amorphous SiO2 with 4.1 OH per nm², MoCl5 adsorbed on a full inhibitor layer of butylphosphonic acid (bound by BuPO3H2 + OH* → PC4H10O3* + H2O; 3.4 per nm²), 1.45 nm² cell | r²SCAN+rVV10 (remark: one patch of a glass that a learned potential made; the slab has a lower form) | shortest distance from the molecule's Mo to an inhibitor's O 3.42 Å | height of the precursor's Mo above the undisturbed layer's top heavy atom -1.8 Å | net Bader charge of the adsorbed molecule 0.01 e